First-principles data

Hf2Nb3Pt (space group R-3m)
functional: HSEsol
remark: without LO-TO splitting
highest zone-center phonon: 300 cm⁻¹

Pt2MgSi2 (space group C2/m)
functional: DFT-r2SCAN
remark: without LO-TO splitting
highest zone-center phonon: 428 cm⁻¹

Pd2YCa (space group P4/mmm)
functional: PET-OMat-S (machine-learned potential)
remark: without LO-TO splitting
highest zone-center phonon: 200 cm⁻¹

VAg3S3Se (space group R3m)
functional: MACE-MPA-0 (machine-learned potential)
remark: without LO-TO splitting
highest zone-center phonon: 402 cm⁻¹

D03 GaFe3 (space group Fm-3m)
functional: DFT-PBEsol
remark: without LO-TO splitting
highest zone-center phonon: 286 cm⁻¹

Mo2W2S7Se (space group P3m1), (0001) plane strained biaxially by +0.75%
functional: GFN1-xTB (tight binding)
remark: doubtful: it relaxed to a cell whose proportions differ from the given one's by over 8%; without LO-TO splitting
highest zone-center phonon: 439 cm⁻¹

ThCr2Si2-type Co2SrSi2 (space group I4/mmm)
functional: DFT-r2SCAN
remark: without LO-TO splitting
highest zone-center phonon: 401 cm⁻¹

In6P3As2Sb (space group P-4m2)
functional: GFN1-xTB (tight binding)
remark: without LO-TO splitting
highest zone-center phonon: 338 cm⁻¹